Simulation summary

The reaction Ge-O-H* + SiH(NMe2)3 → Ge-O-SiH(NMe2)2* + HNMe2 (next cycle's ligand exchange; following O-H* + GeCl4 → O-GeCl3* + HCl and then O-GeCl3* + H2O → O-GeCl2(OH)* + HCl and then O-GeCl2(OH)* + H2O → O-GeCl(OH)2* + HCl and then O-GeCl(OH)2* + H2O → O-Ge(OH)3* + HCl; the grafted Ge is bonded to one O of the surface) on SiO<sub>2</sub>(101) (α-cristobalite, 4.9 single silanols/nm²) (in-plane supercell area of 1.63 nm²) was studied in rev-vdW-DF2//r2SCAN+rVV10 (remark: r2SCAN+rVV10 missed its lab check on barriers; a higher saddle may lie on the way; a lower path may exist), where its activation energy from the adsorbed state equals 0.65 eV, its relative energy of the TS (separated reactants = 0) equals -0.48 eV, its back-reaction barrier from the surface-bound products equals 0.98 eV and its largest energy rise from any state to any later state along the reaction coordinate, including product desorption equals 0.65 eV.